DFT results

- α-cristobalite SiO2(101) with a single-silanol density of 4.9 nm⁻², band of the O-H stretch of OH bonded to Si (one mode per cell) at the reacting site after the step O-HfCl3* + HCOOH → O-HfCl2(O2CH)* + HCl (earlier: HfCl4 binds at O-H and loses Cl as HCl), 1.6 nm² surface cell: rev-vdW-DF2 (remark: such values missed their lab check in r2SCAN+rVV10; the product may have lower forms) harm. freq. 3682 cm-1